DFT results

* W4TeSe7 [Cm, No. 8]: optB88-vdW (remark: doubtful: it includes the strain energy of another functional's geometry) energy of mixing from WSe2 and WTe2 in the P63/mmc structure 11.12 meV/atom